Computed values

Crystal, Space group, Method, Result
Zn2Pt2O7, Fd-3m, r2SCAN, electric field gradient Vzz at Zn -3.89 ×10²¹ V/m²; quadrupole asymmetry parameter for zinc 0.00; Zn quadrupolar coupling constant CQ (absolute value) 11.5 MHz; Zn NQR frequency ν_NQR (highest line) 3.44 MHz
CdTlAsTe3, "P2_1/m, #11", r²SCAN+rVV10, electric field gradient Vzz at Tl 5.90 ×10²¹ V/m²; quadrupole asymmetry parameter for thallium 0.21; electric field gradient Vzz at Cd -2.87 ×10²¹ V/m²; quadrupole asymmetry parameter for cadmium 0.62; electric field gradient Vzz at As -6.27 ×10²¹ V/m²; quadrupole asymmetry parameter for arsenic 0.62
CoC6O2N6H8, "C2/m, #12", r²SCAN+rVV10, electric field gradient Vzz at Co -11.7 ×10²¹ V/m²; quadrupole asymmetry parameter for cobalt 0.48; Co quadrupolar coupling constant CQ (absolute value) 119 MHz; Co NQR frequency ν_NQR (highest line) 24.9 MHz; electric field gradient Vzz at O -17.0 ×10²¹ V/m²; quadrupole asymmetry parameter for oxygen 0.77
PbNa2P4O12, "P4/nbm, #125", r2SCAN, electric field gradient Vzz at P -8.08 ×10²¹ V/m²; quadrupole asymmetry parameter for phosphorus 0.59
Zn3Co4Ta, "I4/mmm, #139", r2SCAN, electric field gradient Vzz at Ta 1.47 ×10²¹ V/m²; quadrupole asymmetry parameter for tantalum 0.67; Ta quadrupolar coupling constant CQ (absolute value) 113 MHz; Ta NQR frequency ν_NQR (highest line) 23.0 MHz; electric field gradient Vzz at Co 0.79 ×10²¹ V/m²; quadrupole asymmetry parameter for cobalt 0.86
TaCoB3, Cmcm, r2SCAN, electric field gradient Vzz at Ta -7.66 ×10²¹ V/m²; quadrupole asymmetry parameter for tantalum 0.95; Ta quadrupolar coupling constant CQ (absolute value) 587 MHz; Ta NQR frequency ν_NQR (highest line) 114 MHz; electric field gradient Vzz at Co 2.99 ×10²¹ V/m²; quadrupole asymmetry parameter for cobalt 0.35
In3Sc10Sb3, "P-62m, #189", r2SCAN, electric field gradient Vzz at In 11.2 ×10²¹ V/m²; quadrupole asymmetry parameter for indium 0.28; In quadrupolar coupling constant CQ (absolute value) 209 MHz; In NQR frequency ν_NQR (highest line) 34.7 MHz; electric field gradient Vzz at Sb 9.77 ×10²¹ V/m²; quadrupole asymmetry parameter for antimony 0.02
GaIr6Ru, "P4/mmm, #123", r2SCAN, electric field gradient Vzz at Ru -1.36 ×10²¹ V/m²; quadrupole asymmetry parameter for ruthenium 0.00; Ru quadrupolar coupling constant CQ (absolute value) 15.1 MHz; Ru NQR frequency ν_NQR (highest line) 4.54 MHz; electric field gradient Vzz at Ga 0.25 ×10²¹ V/m²; quadrupole asymmetry parameter for gallium 0.00